First-principles data

Task: estimate the DFT-HSE06 result for chalcopyrite ZnSnP$_{2}$ (I$\bar{4}$2d) ((001) biaxial strain, ε = +2%).
Answer: calculated energy gap 1.50 eV
Measurements on unstrained ZnSnP2 (chalcopyrite, I-42d) find a band gap of 1.45 eV.